Simulation summary

With r2SCAN+D3(BJ)-ATM, we obtain for GaPd3Mg2 (P-3m1) (constrained to the Mg2Pd3Sn lattice) a theoretical energy gap of 0.00 eV.
Calculations on VGeO4 (I-4) (-2% uniaxial strain along [001]) with PET-OMat-S (machine-learned potential) (remark: without LO-TO splitting) yield a maximum zone-center phonon frequency (no LO-TO splitting) of 872 cm⁻¹.
With r2SCAN meta-GGA, we obtain for RbCsNa2SeS (Imm2) a theoretical energy gap of 2.75 eV.
With DFT (PBEsol), we obtain for ZnAsTe (Pmn2_1) (remark: without LO-TO splitting) a maximum zone-center phonon frequency (no LO-TO splitting) of 228 cm⁻¹.
With r2SCAN meta-GGA, we obtain for YVO4 (I41/amd) (-1.5% biaxial strain in the (001) plane) a strain energy per atom of 4.970 meV atom⁻¹ and a mean in-plane stress (negative in compression) of -4.116 GPa.
With DFT (PBEsol), we obtain for Cs2AuCdI (P4/nmm) (at 4 GPa) a ΔV/V of -25.93 %.
With r2SCAN meta-GGA, we obtain for GaMgPt2 (P4/mmm) a formation energy of -0.78 eV per atom.
With r2SCAN+rVV10, we obtain for SnHgS2 (P6_3mc) a formation energy of -0.28 eV per atom.
Calculations on Sc3Rb3Te4Se2 (C2/m) with vdW-DF3-opt1 (remark: doubtful: it includes the strain energy of another functional's geometry) yield an enthalpy of mixing ΔH_mix from the R-3m end members RbScTe2 and RbScSe2 of 14.21 meV atom⁻¹.
Calculations on ordered In0.25Al0.5Ga0.25As0.5Sb0.5 (Pm) with HSE06 hybrid DFT yield a theoretical min. direct gap of 0.727 eV.
Calculations on InS (Fm-3m) with HSE06+D3(BJ) (remark: doubtful: it includes the strain energy of another functional's geometry) yield a structural energy difference relative to the R-3m form of 150.1 meV atom⁻¹.
With DFT (PBEsol), we obtain for Sn2PtBaSi (I4mm) an atomic volume of 23.8 Å³ per atom.
Calculations on ZnInF3 (Pm-3m) with vdW-DF-cx yield an elastic stiffness c44 of 36.15 GPa, a ν (Hill average) of 0.324, a longitudinal acoustic velocity (polycrystalline average) of 5.103 km/s, a vt (polycrystal) of 2.603 km/s and an elastic Debye temperature θD of 360.6 K.
With r2SCAN meta-GGA, we obtain for ZrNa2RbKTe4 (P2) an atomic volume of 43.0 Å³ per atom.
With DFT (PBEsol), we obtain for TaBaO3 (Pm-3m) an atomic volume of 13.5 Å³ per atom.
With r2SCAN meta-GGA, we obtain for Zr3Y (Pmm2) a resistivity ρ at 300 K of 59.2 μΩ·cm.